Computed values

According to HSE12, cubic Ca3PbF8 [Pm-3m] (remark: doubtful: it includes the strain energy of another functional's geometry) has an excess enthalpy over a mechanical mixture of Fm-3m CaF2 and Fm-3m PbF2 of 19.02 meV/atom.